Computed values

When crystalline InGaZnO₄ (R3m) at a substitutional Sn doping level of 1.4×10²¹/cm³ (In-site fraction 11.1%) (periodically doped crystal, Ga and Zn segregated by layer, neutral dopants, cell held at the pristine r2SCAN size and shape, no spin-orbit interaction) is calculated with LAK on r2SCAN geometries (remark: the same calculation in HSE06 missed its lab check), the calculated change in E_g with doping (host-like valence edge to host-like conduction edge) is -0.130 eV.
We ran LAK on r2SCAN geometries on SnO₂:Ge (P42/mnm, 3.12% of Sn sites, [Ge] = 8.6×10²⁰ cm⁻³) (periodically repeated neutral dopants, lattice constants fixed at the undoped r2SCAN values, no SOC) (remark: the same calculation in HSE06 missed its lab check) and found that its calculated change in E_g with doping (host-like valence edge to host-like conduction edge) is -0.110 eV.
When 4H-SiC (P63mc) with a substitutional P concentration of 1.0×10²¹/cm³ (2.08% of Si lattice sites) (neutral impurity under periodic boundary conditions, cubic-like (k) site surrounded by 4 C, site-symmetry group 3m, cell held at the undoped r2SCAN lattice, without spin-orbit coupling) is calculated with r2SCAN (remark: the same calculation in HSE06 missed its lab check; another form is close in energy, and other methods may prefer it), the calculated change in E_g with doping (host-like valence edge to host-like conduction edge) is -0.011 eV.
When heavily zirconium-doped β-Ga₂O₃ (C2/m) with dopants occupying 8.33% of the gallium sites (3.2×10²¹ atoms/cm³) (neutral dopants periodically arranged on sites with 6-fold oxygen coordination, undoped lattice constants from r2SCAN, SOC omitted) is calculated with TASK on r2SCAN geometries (remark: the same calculation in HSE06 missed its lab check; dopant states pin the Fermi level, so the carrier count is an estimate), the calculated change in E_g with doping (host-like valence edge to host-like conduction edge) is 0.206 eV.
We ran LAK on r2SCAN geometries on SiGe (F-43m) with C on 0.926% of the Si sites (2.2×10²⁰ cm⁻³) (ordered alloy, periodic array of neutral dopants, at the undoped r2SCAN lattice, no spin-orbit coupling) (remark: the same calculation in HSE06 missed its lab check) and found that its calculated change in E_g with doping (host-like valence edge to host-like conduction edge) is 0.003 eV.
When boron-doped SiGe (F-43m) with a dopant concentration of 7.3×10²⁰ atoms/cm³ (3.12% of the silicon replaced) (ordered alloy supercell, periodic charge-neutral doping, pristine r2SCAN lattice constants, SOC not included) is calculated with HSE06 on r2SCAN geometries (remark: this method missed its lab check), the calculated change in E_g with doping (host-like valence edge to host-like conduction edge) is -0.037 eV.
When SnO2 (P42/mnm) with Hf on 4.17% of the Sn sites (1.1×10²¹ cm⁻³) (periodic array of neutral dopants, at the undoped r2SCAN lattice, no spin-orbit coupling) is calculated with LAK on r2SCAN geometries (remark: the same calculation in HSE06 missed its lab check), the calculated change in E_g with doping (host-like valence edge to host-like conduction edge) is 0.149 eV.
We ran TASK on r2SCAN geometries on SiGe (F-43m) with Sb on 3.7% of the Si sites (8.7×10²⁰ cm⁻³) (ordered alloy, periodic array of neutral dopants, at the undoped r2SCAN lattice, no spin-orbit coupling) (remark: the same calculation in HSE06 missed its lab check) and found that its calculated change in E_g with doping (host-like valence edge to host-like conduction edge) is -0.033 eV.
When GaN (space group P63mc) doped with 1.2×10²¹ cm⁻³ Be (2.78% of the Ga sublattice) (periodically repeated neutral dopants, lattice constants fixed at the undoped r2SCAN values, no SOC) is calculated with r2SCAN (remark: the same calculation in HSE06 missed its lab check), the calculated change in E_g with doping (host-like valence edge to host-like conduction edge) is 0.012 eV.
When P-doped Si₃Ge (P-4m2) with 12.5% of the Ge sites substituted (1.5×10²¹ cm⁻³) (ordered alloy supercell, periodic charge-neutral doping, pristine r2SCAN lattice constants, SOC not included) is calculated with r2SCAN (remark: the same calculation in HSE06 missed its lab check), the calculated change in E_g with doping (host-like valence edge to host-like conduction edge) is -0.019 eV.
When 3C-SiC (F-43m) with Bi on 6.25% of the Si sites (3.0×10²¹ cm⁻³) (periodic array of neutral dopants, at the undoped r2SCAN lattice, no spin-orbit coupling) is calculated with LAK on r2SCAN geometries (remark: the same calculation in HSE06 missed its lab check), the calculated change in E_g with doping (host-like valence edge to host-like conduction edge) is -0.050 eV.
When crystalline InGaZnO₄ (R3m) at a substitutional Be doping level of 1.4×10²¹/cm³ (Zn-site fraction 11.1%) (periodically doped crystal, Ga and Zn segregated by layer, neutral dopants, cell held at the pristine r2SCAN size and shape, no spin-orbit interaction) is calculated with r2SCAN (remark: the same calculation in HSE06 missed its lab check), the calculated change in E_g with doping (host-like valence edge to host-like conduction edge) is 0.084 eV.
When InGaZnO₄ (R3m) doped with zirconium to 7.7×10²⁰ atoms/cm³ (6.25% of the zinc sites) (periodically doped crystal, Ga and Zn segregated by layer, neutral dopants, cell held at the pristine r2SCAN size and shape, no spin-orbit interaction) is calculated with LAK on r2SCAN geometries (remark: the same calculation in HSE06 missed its lab check), the calculated change in E_g with doping (host-like valence edge to host-like conduction edge) is 0.064 eV.
When SiGe (F-43m) with In on 3.7% of the Ge sites (8.7×10²⁰ cm⁻³) (ordered alloy, periodic array of neutral dopants, at the undoped r2SCAN lattice, no spin-orbit coupling) is calculated with LAK on r2SCAN geometries (remark: the same calculation in HSE06 missed its lab check), the calculated change in E_g with doping (host-like valence edge to host-like conduction edge) is -0.176 eV.
When crystalline InGaZnO₄ (R3m) at a substitutional Ca doping level of 1.4×10²¹/cm³ (Zn-site fraction 11.1%) (periodically doped crystal, Ga and Zn segregated by layer, neutral dopants, cell held at the pristine r2SCAN size and shape, no spin-orbit interaction) is calculated with r2SCAN (remark: the same calculation in HSE06 missed its lab check), the calculated change in E_g with doping (host-like valence edge to host-like conduction edge) is 0.156 eV.
When SnO₂:Ti (P42/mnm, 2.08% of Sn sites, [Ti] = 5.7×10²⁰ cm⁻³) (periodically repeated neutral dopants, lattice constants fixed at the undoped r2SCAN values, no SOC) is calculated with TASK on r2SCAN geometries (remark: the same calculation in HSE06 missed its lab check), the calculated change in E_g with doping (host-like valence edge to host-like conduction edge) is 0.052 eV.
When β-Ga2O3 (C2/m) with H on 5.56% of the O sites (3.2×10²¹ cm⁻³) (periodic array of neutral dopants, site beside 3 Ga (1 of them tetrahedral), at the undoped r2SCAN lattice, site symmetry m, no spin-orbit coupling) is calculated with LAK on r2SCAN geometries (remark: not checked against measurements; another form is close in energy, and other methods may prefer it; its carriers are neither clearly free nor bound), the calculated change in E_g with doping (host-like valence edge to host-like conduction edge) is 0.505 eV.
We ran r2SCAN on Ga-doped Si₃Ge (P-4m2, 1.04% of Si sites substituted, 3.8×10²⁰ cm⁻³) (ordered alloy, periodic array of neutral dopants, site beside 2 Si and 2 Ge, at the undoped r2SCAN lattice, site symmetry mm2, no spin-orbit coupling) (remark: the same calculation in HSE06 missed its lab check; another form is close in energy, and other methods may prefer it) and found that its calculated change in E_g with doping (host-like valence edge to host-like conduction edge) is -0.047 eV.
We ran TASK on r2SCAN geometries on Ge (Fd-3m) with Sb on 0.781% of the Ge sites (3.4×10²⁰ cm⁻³) (periodic array of neutral dopants, at the undoped r2SCAN lattice, no spin-orbit coupling, conduction band edge taken at L) (remark: the same calculation in HSE06 missed its lab check; the band edge that is followed isn't the host's outermost in this method) and found that its calculated change in E_g with doping (host-like valence edge to host-like conduction edge) is -0.007 eV.
When In-substituted 3C-SiC (F-43m, 0.926% of the C sublattice, dopant concentration 4.5×10²⁰ cm⁻³) (periodically repeated neutral dopants, lattice constants fixed at the undoped r2SCAN values, no SOC) is calculated with r2SCAN (remark: not checked against measurements), the calculated change in E_g with doping (host-like valence edge to host-like conduction edge) is 0.076 eV.
When Ga-doped ZnO (P63mc, 2.08% of Zn sites substituted, 8.8×10²⁰ cm⁻³) (periodically repeated neutral dopants, lattice constants fixed at the undoped r2SCAN values, no SOC) is calculated with HSE06 on r2SCAN geometries (remark: this method missed its lab check), the calculated change in E_g with doping (host-like valence edge to host-like conduction edge) is -0.129 eV.
We ran r2SCAN on InAs (F-43m) with Tl on 6.25% of the In sites (1.1×10²¹ cm⁻³) (periodic array of neutral dopants, at the undoped r2SCAN+rVV10 lattice, no spin-orbit coupling) (remark: the same calculation in HSE06 missed its lab check) and found that its calculated change in E_g with doping (host-like valence edge to host-like conduction edge) is -0.100 eV.
We ran TASK on r2SCAN geometries on boron-doped germanium (Fd-3m) with a substitutional dopant concentration of 8.1×10²⁰ cm⁻³ (1.85 at.%) (neutral dopants in a periodic supercell, undoped r2SCAN lattice parameters, without SOC, CBM taken at L) (remark: the same calculation in HSE06 missed its lab check; the band edge that is followed isn't the host's outermost in this method) and found that its calculated change in E_g with doping (host-like valence edge to host-like conduction edge) is -0.044 eV.
When tetragonal SnO₂ (P42/mnm) with 4.17% of the Sn atoms replaced by P (1.1×10²¹ cm⁻³) (periodically repeated neutral dopants, lattice constants fixed at the undoped r2SCAN values, no SOC) is calculated with HSE06 on r2SCAN geometries (remark: this method missed its lab check), the calculated change in E_g with doping (host-like valence edge to host-like conduction edge) is -0.434 eV.
When SnO₂:Ta (P42/mnm, 3.12% of Sn sites, [Ta] = 8.6×10²⁰ cm⁻³) (periodically repeated neutral dopants, lattice constants fixed at the undoped r2SCAN values, no SOC) is calculated with HSE06 on r2SCAN geometries (remark: this method missed its lab check), the calculated change in E_g with doping (host-like valence edge to host-like conduction edge) is 0.003 eV.
When Ia-3 In₂O₃ containing 1.9×10²¹ Lu atoms/cm³ in place of 6.25% of the In atoms (neutral dopants periodically arranged on sites of symmetry 2 with 6-fold oxygen coordination, undoped lattice constants from r2SCAN, SOC omitted) is calculated with TASK on r2SCAN geometries (remark: the same calculation in HSE06 missed its lab check; another form is close in energy, and other methods may prefer it), the calculated change in E_g with doping (host-like valence edge to host-like conduction edge) is 0.203 eV.
When nitrogen-doped germanium (Fd-3m) with a substitutional dopant concentration of 3.4×10²⁰ cm⁻³ (0.781 at.%) (neutral dopants in a periodic supercell, undoped r2SCAN lattice parameters, without SOC, CBM taken at L) is calculated with LAK on r2SCAN geometries (remark: not checked against measurements), the calculated change in E_g with doping (host-like valence edge to host-like conduction edge) is 0.024 eV.
When Ge (Fd-3m) with In on 0.463% of the Ge sites (2.0×10²⁰ cm⁻³) (periodic array of neutral dopants, at the undoped r2SCAN lattice, no spin-orbit coupling, conduction band edge taken at L) is calculated with LAK on r2SCAN geometries (remark: the same calculation in HSE06 missed its lab check), the calculated change in E_g with doping (host-like valence edge to host-like conduction edge) is -0.030 eV.
When Si-doped GaN (P63mc, 1.39% of N sites substituted, 6.1×10²⁰ cm⁻³) (periodically repeated neutral dopants, lattice constants fixed at the undoped r2SCAN values, no SOC) is calculated with TASK on r2SCAN geometries (remark: not checked against measurements), the calculated change in E_g with doping (host-like valence edge to host-like conduction edge) is 0.129 eV.
We ran TASK on r2SCAN geometries on arsenic-doped silicon (Fd-3m) with a substitutional dopant concentration of 2.3×10²⁰ cm⁻³ (0.463 at.%) (periodically repeated neutral dopants, lattice constants fixed at the undoped r2SCAN values, no SOC) (remark: the same calculation in HSE06 missed its lab check) and found that its calculated change in E_g with doping (host-like valence edge to host-like conduction edge) is -0.014 eV.
When β-Ga2O3 (C2/m) with Zr on 4.17% of the Ga sites (1.6×10²¹ cm⁻³) (periodic array of neutral dopants, site beside 6 O, at the undoped r2SCAN lattice, site symmetry m, no spin-orbit coupling) is calculated with LAK on r2SCAN geometries (remark: the same calculation in HSE06 missed its lab check), the calculated change in E_g with doping (host-like valence edge to host-like conduction edge) is 0.141 eV.
We ran HSE06 on r2SCAN+rVV10 geometries on niobium-doped 2H-WS₂ (P63/mmc) at a doping concentration of 2.3×10²¹ cm⁻³ (12.5% of W sites) (bulk layered host at its undoped r2SCAN+rVV10 lattice constants, regularly spaced neutral dopants, without spin-orbit effects) (remark: this method missed its lab check) and found that its calculated change in E_g with doping (host-like valence edge to host-like conduction edge) is -0.209 eV.